{"formula": "Al3Ti", "sg": "I4/mmm", "case": "Sc atom occupying a Ti lattice site, Δμ_i ≤ 0 and vacancy E_f ≥ 0 as the only bounds on the rich limits, no limits from other compounds", "xc": "PBEsol on r2SCAN geometries", "remark": "not checked against measurements", "heat of solution of bulk scandium at the Ti-rich limit [eV]": 0.27, "heat of solution of bulk scandium at the Al-rich limit [eV]": -1.35}